Computed values

r2SCAN with half a core hole gives an O atom (neighbours Ga at 1.79 Å (which has 4 O), Zn at 1.91 Å (4 O), Zn at 1.96 Å (4 O)) in a-InGaZnO4 at a low density of 5.24 g/cm³ (quenched sample no. 1, free of defects, convolved with a 1 eV broadening function, energies calibrated on the observed peak of ZnO) (remark: not checked against measurements; a learned potential made the glass) an O K-edge σ_abs at peak 1 of 2 of 0.90 Mb and an oxygen K-edge photoabsorption cross section at peak 2 of 2 of 1.31 Mb.